Calculated properties

[DD-RSH-CAM] rhombohedral lanthanum aluminate, Mo in an interstitial position: nearest-neighbour Mo–O distance, charge state +2 = 2.02 Å, nearest-neighbour Mo–O distance, charge state +1 = 2.05 Å, nearest-neighbour Mo–O distance, charge state 0 = 2.13 Å, nearest-neighbour Mo–O distance, charge state -1 = 2.14 Å, nearest-neighbour Mo–O distance, charge state -2 = 2.21 Å
[DD-RSH-CAM] tetragonal BaTiO3 [P4mm], Mo on Ba's site (remark: the perfect host is probably unstable at 0 K): nearest-neighbour Mo–O distance, charge state +1 = 1.96 Å, off-centre displacement of the Mo atom at charge +1 = 0.91 Å, nearest-neighbour Mo–O distance, charge state 0 = 1.95 Å, off-centre displacement of the Mo atom at charge 0 = 0.92 Å